| Formula | Space group | Functional | Mean distance from Y to its 12 nearest neighbours [Å] | Mean distance from Lu to its 12 nearest neighbours [Å] |
|---|---|---|---|---|
| Mg-Y-Lu compound Mg2Y3Lu | No. 5 | GGA-PBEsol | 3.399 | 3.394 |